DFT results

Crystal	Symmetry	Functional	Energy of formation [eV/atom]
hexagonal TiZrC₂	No. 186	PET-MAD-S 1.6 (machine-learned potential)	-0.53